## Hf6VAs2(10-10) (P-62m, no. 189), thickness t = 12.7 Å
r²SCAN results
work function: 3.68 eV

## RhCoCuAl3(010) (Amm2, no. 38), thickness t = 8.3 Å
r²SCAN results
work function: 4.79 eV

## Pd2In(010) (Pnma, no. 62), thickness t = 4.2 Å
r²SCAN+SOC results
remark: doubtful: the cells may differ in a second way, such as a distortion that only some of them made, so their differences needn't come from the stated change
work function: 4.48 eV

## La3In2(010) (Immm, no. 71), thickness t = 7.4 Å
HSE06 results
remark: doubtful
work function: 3.95 eV